Ru₄RhAl₅, (110)-cut slab, ~9 Å slab cut parallel to {310} of the cubic parent structure, with Pt occupying the outermost Al sites by optB88-vdW -> work function 5.19 eV